HgBr2 [P-3m1], neutral Cu interstitial, 27-atom cell by r²SCAN (remark: doubtful: the moment doesn't fit the electron count, so bands are partly filled on this k-mesh) => net spin moment of the cell 0.750 μB, largest spin moment on one atom 0.227 μB
cubic HfGe [Fm-3m], O_i× defect, 32 atoms/cell by r²SCAN => largest shift of a host atom 0.491 Å
orthorhombic HfWSi [Pnma], Ta_Hf defect, 1/8 substitution by HSE => density of states within about 0.4 eV of the Fermi level 0.334 states/eV per atom
Cs2LiCrBr6 [P-3m1], (10-10) surface, 12.9 Å film by GGA-PBEsol => electron affinity 3.57 eV